{"formula": "α-cristobalite SiO2(101) with 4.9 single silanols per nm²", "case": "surface O atom (bonded to Si, and to V of the adsorbate; 0.3 Å below the adsorbate-free surface's top heavy atom) beside the adsorbed product of the step O-V(NMe2)3* + H2O → O-V(NMe2)2(OH)* + HNMe2 (earlier: V(NMe2)4 binds at O-H and loses NMe2 as HNMe2), coverage 0.61 per nm²", "xc": "r2SCAN+rVV10", "remark": "the product may have lower forms", "bond length O-Si [Å]": 1.61, "bond length O-V (to the adsorbate) [Å]": 1.81}